First-principles data

Task: estimate the HSE06 result for TiWGe (I4mm).
Answer: bulk elastic modulus 204 GPa

Q: What does HSE06 give for MgLaPt2P2 (P-3m1)?
A: The bulk elastic modulus is 115 GPa.

Task: estimate the GGA-PBEsol result for Cs2KRuH6 (Fm-3m).
Answer: bulk elastic modulus 23 GPa

Task: estimate the MACE-MPA-0 (machine-learned potential) result for Ta4Nb4NiPd3 (I4mm).
Answer: bulk elastic modulus 195 GPa

Task: estimate the r²SCAN result for MgLaAg2 (R-3m).
Answer: bulk elastic modulus 56 GPa

Task: estimate the MACE-MPA-0 (machine-learned potential) result for FeRhCoSi (F-43m) (remark: doubtful: the cell is unstable against strain in DFT).
Answer: bulk elastic modulus 230 GPa

Task: estimate the GGA-PBEsol result for Cs2AgRhF6 (Fm-3m).
Answer: bulk elastic modulus 52 GPa

Q: What does LDA give for NaScS2O8 (P-3m1)?
A: The bulk elastic modulus is 56 GPa.

Q: What does HSE06 give for CaAg4P2 (Cmmm)?
A: The bulk elastic modulus is 81 GPa.

Q: What does MACE-MPA-0 (machine-learned potential) give for BaSr2Ga (P4/mmm)?
A: The bulk elastic modulus is 19 GPa.

Q: What does GGA-PBEsol give for CaBi2S4 (Cmcm)?
A: The bulk elastic modulus is 62 GPa.

Q: What does PET-MAD-S 1.6 (machine-learned potential) give for Y2Ir2Zn (Immm)?
A: The bulk elastic modulus is 117 GPa.

Q: What does MACE-MPA-0 (machine-learned potential) give for Cd5Be3Se4Te4 (R3m)?
A: The bulk elastic modulus is 46 GPa.

Task: estimate the MACE-MPA-0 (machine-learned potential) result for CaScLi2Ga2 (P-3m1).
Answer: bulk elastic modulus 36 GPa

Q: What does GGA-PBEsol give for RaPdF6 (R-3m)?
A: The bulk elastic modulus is 50 GPa.

Task: estimate the MACE-MPA-0 (machine-learned potential) result for PtCuAl4 (R-3m).
Answer: bulk elastic modulus 103 GPa

Task: estimate the PET-OMat-S (machine-learned potential) result for Co3Ni2 (C2/m).
Answer: bulk elastic modulus 174 GPa

Q: What does GGA-PBEsol give for Ge2HfO4 (P4_2/mbc)?
A: The bulk elastic modulus is 67 GPa.

Task: estimate the MACE-MPA-0 (machine-learned potential) result for ZrAgGa2 (P4/mmm).
Answer: bulk elastic modulus 99 GPa

Task: estimate the MACE-MPA-0 (machine-learned potential) result for Cd3Mg2S4Se (R3m).
Answer: bulk elastic modulus 50 GPa

Task: estimate the HSE06 result for FrPtH (Cmcm).
Answer: bulk elastic modulus 21 GPa

Task: estimate the GGA-PBEsol result for RbNa2BiBr6 (R3).
Answer: bulk elastic modulus 14 GPa

Q: What does HSE06 give for La2YGa (P4/mmm)?
A: The bulk elastic modulus is 41 GPa.

Q: What does PET-OMat-S (machine-learned potential) give for Sm2ZnGa (P4/mmm)?
A: The bulk elastic modulus is 55 GPa.